half-monolayer (2×1) phase of O in triply coordinated sites on Mo(110), F atom (in F3S; bonded to S; F-S 1.63 Å) of reacted SF6 (split into F3S (on O) and 3 × F (on Mo)), surface concentration Γ = 0.89 nm⁻²; RPBE ΔSCF on r2SCAN+rVV10 geometries (remark: its lab check passed, but had no case like this; other products may be lower); core-level F 1s binding energy (from the Fermi level, calibrated to one measured line): 686.22 eV
a-SiO₂ (4.1 Si-CH₃/nm²), F atom (bonded to C of the surface) of reacted ClF3 (split into ClF (with no bond to the surface), CH3F (with CH3 from the slab, with no bond to the surface) and F (on Si)), surface concentration Γ = 0.69 nm⁻²; PBEsol ΔSCF on r2SCAN+rVV10 geometries (remark: its lab check passed, but had no case like this; one small patch, and a learned potential made the glass; other products may be lower); core-level F 1s binding energy (from the vacuum level of the adsorbate-free surface, calibrated to one measured line): 691.22 eV
clean Si(100)-p(2×2) surface with asymmetric dimers, F atom (bonded to Si of the surface; one of 3 alike) of reacted SF4 (split into FS (on Si) and 3 × F (on Si)), surface concentration Γ = 0.85 nm⁻²; r2SCAN ΔSCF on r2SCAN+rVV10 geometries (remark: its lab check passed, but had no case like this; other products may be lower); core-level F 1s binding energy (from the vacuum level of the adsorbate-free surface, calibrated to one measured line): 690.39 eV
bare AlN (101̄0) substrate, F atom (bonded to Al of the surface; one of 2 alike) of reacted WF6 (split into F4W (on Al and N) and 2 × F (on Al)), surface concentration Γ = 1.08 nm⁻²; PBEsol ΔSCF on r2SCAN+rVV10 geometries (remark: its lab check passed, but had no case like this; other products may be lower); core-level F 1s binding energy (from the vacuum level of the adsorbate-free surface, calibrated to one measured line): 688.78 eV